Calculated properties

Formula, Space group, Case, experiment, Method, Result
As1 Ge1 O6 Sb1, P312, -, -, r2SCAN+rVV10, formation energy -1.5 eV per atom
Hf2 Rh1, Fd-3m, -, -, r²SCAN, volume 19 Å³ per atom
antiperovskite Ca3BiN, -, -, -, r²SCAN, "electronic permittivity 9.67; lowest optical vibration at Γ 104 cm⁻¹; highest vibration at Γ, with the longitudinal shift 409 cm⁻¹; mean frequency of the polar vibrations 139 cm⁻¹"
Bi1 Na1 O2, R-3m, -, -, r²SCAN, formation energy -1.4 eV per atom
Ba1 Pd2 Sn2, P4/nmm, -, -, r²SCAN, formation energy -0.7 eV per atom
La3InAl2H18, P-3, species: O2, -, r²SCAN, energy given off on taking up O2 10.06 eV per molecule; mass that the first step takes up as O2 8.0 %
Se1 Te1 Zr1, P3m1, -, -, optB86b-vdW, volume 28 Å³ per atom
HfTaTe, P4/nmm, -, -, optB86b-vdW, calculated band gap 0.0 eV
Ca1 O6 Sn1 Te1, P312, -, -, r²SCAN, "hole mass in the heaviest direction 8.84 mₑ; holes' distance to the next band at their edge 0.38 eV; electrons' least distance to the next band, among the states near their edge 3.06 eV; holes' least distance to the next band, among the states near their edge 0.12 eV; distance from the electrons' edge to the other spin's 0.00 eV; distance from the holes' edge to the other spin's 0.00 eV"
CrB-type VB, Cmcm, -, -, r²SCAN, resistivity at 300 K of a square wire 8 nm wide in r2SCAN 22.4 μΩ cm
B4 Ho1 Sc1, Pbam, -, -, r²SCAN, density 6.21 g/cm³; energy above competing phases 165 meV/atom; states at Fermi level 0.28 per eV per atom
Ca3 Cl2 O6 Se2, C2/m, -, -, r²SCAN, formation energy -2.2 eV per atom
B2 Be2 Ta1, I4/mmm, compare: mixture, -, LDA against the same mixture, energy in LDA above the mixture of its competing phases 30 meV per atom
Ba1 Si2, R-3m, -, "Ba1 Si2 (orthorhombic Ba1 Si2 type, Pnma): density = 3.68 g/cm³", r²SCAN, density 3.90 g/cm³; energy above competing phases 167 meV/atom; cohesive energy 4.08 eV/atom; states at Fermi level 0.29 per eV per atom
Cl4 Rb2 Se1, P4/mmm, -, -, r2SCAN+rVV10, formation energy -1.5 eV per atom
Au1 Cs1 K1, C2/m, -, -, r²SCAN, volume 52 Å³ per atom